1. theta-TaN(0001) terminated by Ta, ordered monolayer of the carboxylic acid C11H5F17O2 (R-COOH → RCOO* + ½ H2, R = 1H,1H,2H,2H-perfluorodecyl), molecules packed at 3.84 per nm², 2 to a cell: rev-vdW-DF2 (remark: a carboxylate has bent over, and binds through its carbon too) number of gauche dihedrals in the tail chains 2 per cell, mean number of adsorbate–substrate bonds 9 per molecule, mean bonding distance between oxygen in the molecule and tantalum in the surface 2.28 Å, mean bonding distance between carbon in the molecule and tantalum in the surface 2.47 Å
2. interstitial H near the interface of SiO2 on Si(111), 0.1 Å into the amorphous SiO2 from interface 1, bonded to 2 Si at charge +1, bonded to 1 Si at charge -1: TASK (remark: one site in one model; shallow levels aren't counted; its rebonding leaves an atom further out short of a bond) q(EF = E_VBM), Si 1 e, defect charge state with the Fermi level at the Si conduction band edge -1 e
3. COOH on the (0001) surface of ruthenium precovered with 2.9 PF₃ species per nm², 1.02 nm² of surface per periodic cell: optB88-vdW//rev-vdW-DF2 (remark: the same calculation in rev-vdW-DF2 missed its lab check on clean surfaces) formation energy w.r.t. H₂O(g) + CH₄(g) + H₂(g) 0.89 eV, change in adsorption energy relative to the clean surface (positive = weaker binding) -0.06 eV
4. arsenic vacancy near the interface of (110)-oriented In₀.₅Ga₀.₅As with Al₂O₃, 0.6 Å into the In0.5Ga0.5As from interface 1, the upper (110) face of In0.5Ga0.5As against Al2O3, at a site bonded to 1 Al + 2 Ga + 1 In: TASK (remark: one site in one model; a metastable level in HSE06; includes a wider rearrangement of the stack; not converged with the cell's size; the same calculation in HSE06 missed its lab check) ε(0/-1) − E_VBM, In₀.₅Ga₀.₅As 0.26 eV
5. non-crystalline In–Ga–Zn oxide with [In]:[Ga]:[Zn] = 1:3:6, O atom (neighbours Ga at 1.90 Å (which has 4 O), Zn at 2.02 Å (4 O), In at 2.10 Å (5 O), Zn at 2.41 Å (5 O); 2.47 Å from the defect) at an O vacancy (charge 0; the missing O was bonded to 1 In, 1 Ga and 2 Zn; nearest metals Zn at 1.6 Å, Zn at 1.7 Å, In at 2.2 Å, Ga at 2.4 Å and Zn at 2.8 Å), broadened by 1 eV, energy scale aligned to the experimental peak of ZnO: LAK with a full core hole on r2SCAN geometries (remark: not checked against measurements; a learned potential made the glass) oxygen K-edge photoabsorption cross section at peak 1 of 2 0.87 Mb, oxygen K-edge photoabsorption cross section at peak 2 of 2 0.70 Mb
6. H/Si₀.₅Ge₀.₅(100)-(2×1) at a coverage of one H on each dimer atom, etch step (*Ge)2(*SiH)Ge• + HCl(g) → (*Ge)2(*SiH)GeCl + H(g) (the dangling bond taking Cl from HCl), computational cell spanning 1.22 nm² in the surface plane: transition-state theory on rev-vdW-DF2//r2SCAN+rVV10 (remark: r2SCAN+rVV10 missed its lab check on barriers; one random arrangement of the alloy; semilocal DFT tends to lower or remove radicals' barriers) decadic logarithm of the barrier-crossing frequency per vacant site in s⁻¹ from the gas at 1 Torr and 25 °C -8.5, decadic logarithm of the barrier-crossing frequency per vacant site in s⁻¹ from the gas at 1 Torr and 250 °C -3.0, decadic logarithm of the barrier-crossing frequency per vacant site in s⁻¹ from the gas at 1 Torr and 600 °C 0.2, log10 of the rate constant in s⁻¹ for reaction from the adsorbed state at 25 °C -2.9, log10 of the rate constant in s⁻¹ for reaction from the adsorbed state at 250 °C 4.1
7. the reaction CH3C(C)CH* → CH3CC* + CH* on Al/Ru-terminated RuAl(110): r2SCAN+rVV10//rev-vdW-DF2 (remark: not checked against measurements; the slab's lower magnetic state isn't used) reaction energy with each species adsorbed separately -0.44 eV
8. Si_2Ge≡Ge• dangling bond with added O, near the SiO₂/relaxed Si₀.₅Ge₀.₅(001) interface, in the Si₀.₅Ge₀.₅, 0.9 Å away from interface 1: HISS (remark: one site in one model; the site was built around H, so may be tight; a lower structure may be missing; the passivant also bonds to other atoms; its rebonding leaves an atom further out short of a bond; not checked against measurements) defect passivation energy with a reservoir of O₂ molecules and a mid-gap Fermi level in Si₀.₅Ge₀.₅ (negative for an exothermic reaction) -3.60 eV, passivation reaction energy (negative if exothermic) from H2O, releasing H2 (Fermi level at mid-gap of Si0.5Ge0.5) -0.84 eV
9. S-adsorbed Ge(100) (θ = 6.3 S/nm², clean starting surface: p(2×2), buckled dimers), simulation cell with a 1.28 nm² cross-section parallel to the surface: HSE06//r2SCAN+rVV10 (remark: a rebuilt layer, which a real surface needn't reach; r2SCAN+rVV10 missed its lab check on level shifts) highest occupied energy level in the top half of the slab with respect to vacuum -5.75 eV, conduction band minimum of the slab's upper half relative to vacuum -4.95 eV
10. Al vacancy near the heterointerface of Al₀.₂₅Ga₀.₇₅N grown pseudomorphically on GaN(0001), GaN (0001̄) N-face against Al₀.₂₅Ga₀.₇₅N, interface 2, 1.0 Å into Al₀.₂₅Ga₀.₇₅N, site bonded to 4 N: HSE (remark: one site in one model; a broken-symmetry spin state; this method missed its lab check) Hubbard U of the defect level, U_eff, with q = 0 as the middle charge state 0.69 eV
11. amorphous In-Ga-Zn oxide (In:Ga:Zn = 2:3:1), O atom (bonded to 1 In and 2 Ga at 1.86 to 2.08 Å), defect-free, quenched sample 3: r2SCAN with semicore states (remark: such values missed their lab check; a learned potential made the glass) ¹⁷O quadrupole coupling constant (C_Q) 4.31 MHz
12. hafnon (HfO₄Si), iron substituting for hafnium, charge -1, spin 5/2, about D2d symmetry, nucleus: Si with 4 O at 1.61 to 1.64 Å, 2.99 Å from the atom with the most spin, mean of 2 alike: HSE integrated spin magnetization in the atom's Voronoi volume 0.001 electrons, spin-up minus spin-down s occupation in the atom's PAW sphere -0.001 electrons